Calculated properties

Within LDA, In4Al2Sb2PN3 (Pm) (remark: doubtful) is found to have a density of states within about 0.4 eV of the Fermi level of 0.144 states/eV per atom.

Ni6MnSe8 (Fm-3m) was studied in PBEsol, where its density of states within about 0.4 eV of the Fermi level equals 0.805 states/eV per atom, its spin polarisation near the Fermi level equals -0.23 % and its largest spin moment on one atom equals 3.059 μB.

CoNi2B3 (Amm2) (+1% biaxial strain in the (001) plane) was studied in r2SCAN, where its density of states within about 0.4 eV of the Fermi level equals 0.379 states/eV per atom.

TiTa2NbO8 (Immm) (+1% uniaxial strain along [100]) was studied in PBEsol, where its density of states within about 0.4 eV of the Fermi level equals 0.545 states/eV per atom, its energy relative to the unstrained cell equals 0.714 meV/atom and its uniaxial stress, positive in tension equals 1.974 GPa.